[DFT-r2SCAN] Pd4Al3Ge (R3): compression modulus = 161 GPa
[DFT-r2SCAN] Zr₄SiC₃ (P6₃/mmc, #194): compression modulus = 186 GPa
[r²SCAN+rVV10] Cs₈K₈Pb₁₅TcCl₄₈ (P1, #1): compression modulus = 24 GPa
[DFT-r2SCAN] SrAuSi₃ (I4mm, #107): compression modulus = 90 GPa
[DFT-r2SCAN] Sc2Ta2C3 (C2/m): compression modulus = 176 GPa
[r²SCAN+rVV10] LaAuIn (P-62m): compression modulus = 82 GPa
[r²SCAN+rVV10] ordered Sb₂Te₁.₅Se₁.₅ (R3m, #160): compression modulus = 33 GPa
[DFT-r2SCAN] Y₁₅Bi₁₆MoO₄₈ (R3, #146): compression modulus = 52 GPa
[DFT-r2SCAN] Ba₂La(CO₃)₃F (P2₁/m, #11): compression modulus = 71 GPa
[r²SCAN+rVV10] Y₃AlN₂ (P6₃/mmc, #194): compression modulus = 111 GPa
[DFT-r2SCAN] Pt3CuAl (Cmmm): compression modulus = 227 GPa
[DFT-r2SCAN] Co7PdSi16 (Fm-3m): compression modulus = 193 GPa
[DFT-r2SCAN] Th(TeO₃)₂ (thorium tellurite) (P2₁/c, #14): compression modulus = 46 GPa
[r²SCAN+D4] TiTeSe (P2₁/m, #11): compression modulus = 26 GPa
[DFT-r2SCAN] Sr₂Pd₂Sb (C2/c, #15): compression modulus = 61 GPa
[DFT-r2SCAN] KMo₃Se₃ (P6₃/m, #176): compression modulus = 35 GPa
[r²SCAN+rVV10] La₅Zn₂O₂ (Ima2, #46): compression modulus = 59 GPa
[DFT-r2SCAN] Cd4BeSe5 (I-4): compression modulus = 56 GPa
[r²SCAN+rVV10] Pb₂Sb₂Te₅ (P3̄m1, #164): compression modulus = 35 GPa
[r²SCAN+rVV10] CdGeN2 (Pna21): compression modulus = 167 GPa
[DFT-r2SCAN] Ba3Nb5O15 (P4/mbm): compression modulus = 171 GPa
[r²SCAN+D4] Bi₃SbS₆ (P2₁/m, #11): compression modulus = 31 GPa
[r²SCAN+rVV10] BiGeTe₃ (R3̄, #148): compression modulus = 24 GPa
[DFT-r2SCAN] Nb₃C₂ (Fddd, #70): compression modulus = 236 GPa
[DFT-r2SCAN] ScHf₂Sn (Cmcm, #63): compression modulus = 88 GPa
[r²SCAN+U+rVV10] LiCrGeO₄ (P4₃22, #95): compression modulus = 153 GPa
[r²SCAN+rVV10] Sn₈Po(CN)(SCN)₇F₈ (Cm, #8): compression modulus = 16 GPa
[r²SCAN+rVV10] KIn₄ (I4/mmm, #139): compression modulus = 35 GPa
[r²SCAN+U] Li₄Mn₂Si₃O₁₀ (C2/c, #15): compression modulus = 86 GPa
[r²SCAN+U] Sr₁₆Mn₇GeMo₈O₄₈ (P1̄, #2): compression modulus = 125 GPa
[DFT-r2SCAN] Ag₈Zn₄In (C2/m, #12): compression modulus = 99 GPa
[r²SCAN+U] FeB₂O₄ (P1̄, #2): compression modulus = 177 GPa